First-principles data

## bare hexagonal La2O3(0001), Si atom (in Cl4Si2; bonded to 2 Cl and Si, and to O of the surface; one of 2 alike) of reacted Si2Cl6 (split into Cl4Si2 (on La and O) and 2 × Cl (on La)), coverage 0.83 per nm²
HSE06 ΔSCF on r²SCAN+rVV10 geometries results
remark: not checked against measurements; other products may be lower; a little less sure, as it converged slowly
Si 2p3/2 binding energy minus that of Si bonded to 3 Cl and Si in gaseous Si2Cl6: -2.44 eV

## the aqueous cleavage of the Ge-O bond of Ge(OGeH3)(OH)2-OGeH3 (a cluster model of GeO2) by H2O2 (keeping its O-O bond), 3 further explicit waters, etchant at 1 mol/L, associative path
ωB97M-V/C-PCM//B3LYP-D4 results
remark: this method missed its lab check
relative free energy of the product complex (PC) at 25 °C, with the sum of the isolated reactants set to zero: 33.6 kJ mol⁻¹

## cubic InP (F-43m), Os-for-In substitution (OsIn), net spin moment: 0 μB for charge +1, 1 μB for charge 0
DFT-r2SCAN results
remark: such values missed their lab check
full width at half maximum of the emission band at 0 K for hole capture at charge 0: 0.13 eV

## ordered Hf0.5Zr0.5O2 (Pc), La-for-Zr substitution adjacent to a Ti-for-Hf substitution (LaZr–TiHf), polar orthorhombic phase, Hf and Zr in alternate (001) planes, charge -1, atom: O with 2 Hf at 2.10 to 2.23 Å, 1 Zr at 2.17 Å and 1 La at 2.44 Å, 2.4 Å from the defect
PBEsol ΔSCF on r²SCAN geometries results
remark: such values missed their lab check
oxygen 1s core-electron binding energy minus its value at the same site in the defect-free lattice: -0.44 eV
O 1s BE shift referenced to the mean over O sites in the pristine host: -0.22 eV